First-principles data

Formula  System  Theory  Remark  Net Co growth per cycle (200 °C) [atoms/nm²]  Net Si growth per cycle (200 °C) [atoms/nm²]
thermal CoSi ALD on the Co/Si termination of CoSi(100) with an added H$_2$ pulse after each Co(iPr-dad)2/Si$_2$Cl$_6$ sequence  doses: 10 Pa for 2 s then 100 Pa for 10 s then 100 Pa for 10 s, with 5 s purges, iPr-dad: 1,4-diisopropyl-1,4-diazabutadiene  a mean-field microkinetic model on rev-vdW-DF2 (worse than guessing on published processes)  this model missed its lab check; growth from the precursor alone may be false; the model has no sink for the precursor's carbon, so any that stays limits growth; some by-products' volatility is assumed; self-limited growth, with solid SiC favoured  0.99  1.0